DFT results

Task: estimate the r2SCAN result for a (11-20)-oriented surface of Ni7Co2 in P-31m, no. 162 (6.4 Å thick layer).
Answer: net magnetization 1.0 μ_B/atom